Calculations on the ALD surface step H₂* + O* → OH* + H* on Ru(0001) with 11.8 nm⁻² of preadsorbed O (cell cross-section 1.02 nm^2) with optB88-vdW//rev-vdW-DF2 (remark: the same calculation in rev-vdW-DF2 missed its lab check on clean surfaces' barriers; it binds differently on the clean surface) yield a ΔETS relative to the clean surface (gas-phase reference for both) of 1.41 eV. With r²SCAN+rVV10//rev-vdW-DF2, we obtain for the reaction MoO(C6H6)* → Mo(C6H6)* + O* on Mo(110) precovered with 10.7 O per nm² (1.12 nm² cell) (remark: the same calculation in rev-vdW-DF2 missed its lab check on clean surfaces' barriers; the layer has a lower arrangement that the search missed; the barrier may be far too high, as the path may not begin at the reactant's lowest pose; the layer rearranges into a higher form than its reference, and a lower one may exist; only an estimate, as no saddle converged; it binds differently on the clean surface) a ΔETS relative to the clean surface (gas-phase reference for both) of 2.10 eV.